Computed values

Calculations on monoclinic C$_{12}$H$_{6}$Br$_{4}$O$_{4}$S (space group C2/c) with r2SCAN+rVV10 yield a distance to the next valence band of 0.03 eV.
Calculations on monoclinic CaGa$_{2}$Br$_{8}$ (space group C2/m) with r2SCAN+rVV10 yield a distance to the next valence band of 0.01 eV.
With r2SCAN+rVV10, we obtain for cubic Rb$_{4}$U$_{3}$SnS$_{12}$ (space group Im-3m) a distance to the next valence band of 0.15 eV.
Calculations on triclinic C$_{6}$H$_{9}$ClN$_{4}$O$_{5}$ (space group P-1) with r2SCAN+rVV10 yield a distance to the next valence band of 0.66 eV.
With r2SCAN+rVV10, we obtain for rhombohedral AgCl$_{3}$ (space group R-3m) a distance to the next valence band of 0.00 eV.
With r2SCAN+rVV10, we obtain for triclinic C$_{30}$H$_{18}$N$_{6}$O$_{4}$S$_{12}$ (space group P-1) a distance to the next valence band of 0.00 eV.
With r²SCAN, we obtain for rhombohedral Tl$_{2}$Hg(SeO$_{3}$)$_{2}$ (space group R-3m) a distance to the next valence band of 0.18 eV.
Calculations on tetragonal Ho$_{2}$Ti$_{2}$O$_{5}$S$_{2}$ (space group I4/mmm) with r²SCAN yield a distance to the next valence band of 0.00 eV.
Calculations on monoclinic Ca$_{2}$YVO$_{6}$ (space group P2$_{1}$/c) with r²SCAN yield a distance to the next valence band of 0.00 eV.
With r²SCAN, we obtain for ullmannite-type BiIrTe a distance to the next valence band of 0.40 eV.
With r2SCAN+rVV10, we obtain for monoclinic SrBrCl (space group P2$_{1}$/m) a distance to the next valence band of 0.00 eV.
Calculations on CsRb2GaAs2 (space group Ibam) with r2SCAN+rVV10 yield a distance to the next valence band of 0.03 eV.
Calculations on monoclinic Tl$_{3}$PmTb$_{2}$S$_{6}$ (space group C2/m) with r2SCAN+rVV10 yield a distance to the next valence band of 1.05 eV.
With r2SCAN+rVV10, we obtain for cubic Cs$_{3}$AsS$_{4}$ (space group I-43m) a distance to the next valence band of 0.00 eV.
With r²SCAN, we obtain for Li2ZnGeS4 (space group Pc) a distance to the next valence band of 0.01 eV.
With r2SCAN+rVV10, we obtain for K2TiGeS5 (space group Cmc21) a distance to the next valence band of 0.00 eV.
With r2SCAN+rVV10, we obtain for monoclinic C$_{10}$H$_{7}$BrN$_{2}$ (space group P2$_{1}$/c) a distance to the next valence band of 0.00 eV.
With r2SCAN+rVV10, we obtain for monoclinic Cs$_{2}$ThCl$_{4}$F$_{2}$ (space group C2/m) a distance to the next valence band of 0.01 eV.
With r²SCAN, we obtain for YWN3 (space group P21/m) a distance to the next valence band of 0.49 eV.
With r²SCAN, we obtain for Hf2Ni2GaSb (space group I-42d) a distance to the next valence band of 0.00 eV.
Calculations on monoclinic C$_{15}$H$_{16}$INO$_{3}$ (space group P2$_{1}$) with r2SCAN+rVV10 yield a distance to the next valence band of 0.00 eV.
Calculations on triclinic C$_{15}$H$_{15}$NO$_{4}$ (space group P-1) with r2SCAN+rVV10 yield a distance to the next valence band of 0.08 eV.
Calculations on trigonal Mg$_{2}$CdBr$_{6}$ (space group P-31m) with r2SCAN+rVV10 yield a distance to the next valence band of 0.00 eV.
Calculations on tetragonal Rb$_{2}$CdBr$_{2}$Cl$_{2}$ (space group I4/mmm) with r2SCAN+rVV10 yield a distance to the next valence band of 0.02 eV.
Calculations on RaPaO2N (space group P4/mmm) with r²SCAN yield a distance to the next valence band of 0.98 eV.
With r2SCAN+rVV10, we obtain for rhombohedral Na$_{2}$TlBiBr$_{6}$ (space group R3) a distance to the next valence band of 0.59 eV.
With r2SCAN+rVV10, we obtain for tetragonal FrPrSe$_{4}$ (space group P4/nbm) a distance to the next valence band of 0.66 eV.
With r2SCAN+rVV10, we obtain for trigonal SrMgCdCl$_{6}$ (space group P-31c) a distance to the next valence band of 0.00 eV.
With r²SCAN, we obtain for hexagonal LiLa$_{3}$SiS$_{7}$ (space group P6$_{3}$) a distance to the next valence band of 0.07 eV.
With r2SCAN+rVV10, we obtain for rhombohedral Cd$_{2}$GeI$_{6}$ (space group R-3m) a distance to the next valence band of 0.48 eV.
With r²SCAN, we obtain for triclinic MgCd$_{2}$(PO$_{4}$)$_{2}$ (space group P-1) a distance to the next valence band of 0.06 eV.
Calculations on C20H40Ag2N2O6S8 (space group P-1) with r2SCAN+rVV10 yield a distance to the next valence band of 0.06 eV.